Calculated properties

Within r2SCAN+rVV10, a full inhibitor layer of aniline (bound by aniline → C6H6N* + H*, opening a bond of the surface) on OH/H-terminated Si(100)-(2×1) (one of each per dimer, all OH on the same side of the dimer row) (2.5 molecules per nm² in a 1.18 nm² surface cell) (remark: this layer may not form) is found to have a mean length of the N-Si bonds to the surface of 1.74 Å and a change in the cell's dipole moment from the uninhibited surface (positive if its positive end points outward) of 0.08 e Å.
Within r2SCAN+rVV10, a full inhibitor layer of butylamine (bound by BuNH2 + OH* → C4H10N* + H2O) on a-SiO2 (4.1 OH/nm²) (3.4 molecules per nm² in a 1.45 nm² surface cell) (remark: one patch of a glass that a learned potential made; the full layer is unfavourable at 200 °C and 100 Pa; the slab has a lower form; this layer may not form) is found to have a mean length of the N-Si bonds to the surface of 1.70 Å, a mean Bader charge of a molecule's largest adsorbed fragment of -0.77 e and a change in the cell's dipole moment from the uninhibited surface (positive if its positive end points outward) of 0.72 e Å.